First-principles data

Compound  System  Functional  Remark  Electron affinity χ [eV]
PbO  sheet, -0.5% biaxial strain in its plane  hybrid DFT (HSE06)  -  1.76
W2S3Se  sheet  DFT (LDA)  doubtful  3.71
Mg<sub>2</sub>Cd<sub>2</sub>I<sub>5</sub>Cl<sub>3</sub>  nanosheet, +1% in-plane biaxial strain  DFT-PBE  -  3.91
zirconium tin sulfide ZrSn<sub>3</sub>S<sub>8</sub>  nanosheet  PBE0@PBE  -  5.27
manganese chloride MnCl<sub>2</sub>  nanosheet  DFT (r2SCAN)  -  3.93
HfSnS<sub>2</sub>Se<sub>2</sub>  nanosheet, in-plane uniaxial ε = -1%, ⊥ shortest lattice translation  hybrid DFT (HSE06)  doubtful  6.06
AuHO2  sheet, +1.5% uniaxial strain along a shortest lattice vector  DFT (LDA)  doubtful  5.03
GeSe  sheet  r2SCAN+rVV10  -  3.27
indium gallium sulfide InGaS<sub>2</sub>  nanosheet, +1% in-plane biaxial strain  RPBE  doubtful  4.73
zinc chloride ZnCl<sub>2</sub>  nanosheet, +1% in-plane biaxial strain  HSE06@PBE  -  3.14
BiSbTe<sub>3</sub>  nanosheet  hybrid DFT (HSE06)  doubtful  4.24
molybdenum telluride MoTe<sub>2</sub>  nanosheet  DFT (LDA)  -  3.91